We ran PBEsol on the band of the Hf-O stretch of OH bonded to Hf (mixed with the motion of the slab's own bonds; one mode per cell) at the reacting site after the step O-HfBr3* + H2O → O-HfBr2(OH)* + HBr (earlier: HfBr4 binds at O-H and loses Br as HBr) on α-cristobalite SiO2(101) with 4.9 single silanols per nm² (1.6 nm² cell) (remark: such values missed their lab check in r2SCAN+rVV10; the product may have lower forms; less sure, as it couples to atoms that were held) and found that its harmonic vibrational wavenumber ν̃ is 751 cm-1.